{"formula": "OH-terminated Si(111) (one OH per surface Si atom)", "case": "band of the bend of OH bonded to Si (mixed with the motion of the slab's own bonds; 9 modes per cell), supercell cross-section 1.2 nm²", "xc": "r2SCAN+rVV10", "remark": "an idealized termination", "harmonic wavenumber of the band's lowest mode [cm-1]": 905, "harmonic wavenumber of the band's highest mode [cm-1]": 943}
{"formula": "amorphous Al2O3 slab bearing 7.2 OH per square nanometer of surface", "case": "band of the O-H stretch of OH bonded to Al (3 modes per cell), supercell cross-section 1.1 nm²", "xc": "r2SCAN+rVV10", "remark": "such values missed their lab check in r2SCAN+rVV10; one small patch, and a learned potential made the glass", "harmonic wavenumber of the band's lowest mode [cm-1]": 3848, "harmonic wavenumber of the band's highest mode [cm-1]": 3888, "harmonic wavenumber (as seen by a field normal to the surface) [cm-1]": 3862, "harmonic wavenumber (as seen by a field parallel to the surface) [cm-1]": 3876}
{"formula": "Ge(110) slab with H atoms on the remaining surface sites", "case": "band of the bend of GeH bonded to three Ge (4 modes per cell) at the reacting site after the step SiH3CH3(g) → SiH2CH3* + H* (at two bonded surface atoms (bare Ge and bare Ge)), supercell cross-section 1.4 nm²", "xc": "r2SCAN+rVV10", "remark": "the product may have lower forms", "harmonic wavenumber of the band's lowest mode [cm-1]": 569, "harmonic wavenumber of the band's highest mode [cm-1]": 585}
{"formula": "(101)-oriented alpha-cristobalite SiO2 with 4.9 Q3 Si-OH surface sites per nm²", "case": "band of the antisymmetric C-H stretch of CH3 bonded to C (6 modes per cell) at the reacting site after the step O-H* + Hf(NEtMe)4 → O-Hf(NEtMe)3* + HNEtMe, supercell cross-section 1.6 nm²", "xc": "r2SCAN+rVV10", "remark": "such values missed their lab check in r2SCAN+rVV10; the product may have lower forms", "harmonic wavenumber of the band's lowest mode [cm-1]": 3081, "harmonic wavenumber of the band's highest mode [cm-1]": 3102}
{"formula": "(0001)-oriented β-Si3N4 with 6.0 NH2 and 6.0 NH surface species per nm²", "case": "band of the antisymmetric C-H stretch of CH3 bonded to N (2 modes per cell) at the reacting site after the step N-H* + SiMe2(NMe2)2 → N-SiMe2(NMe2)* + HNMe2, supercell cross-section 1.5 nm²", "xc": "r2SCAN+rVV10", "remark": "such values missed their lab check in r2SCAN+rVV10; the product may have lower forms", "harmonic wavenumber of the band's lowest mode [cm-1]": 3096, "harmonic wavenumber of the band's highest mode [cm-1]": 3102}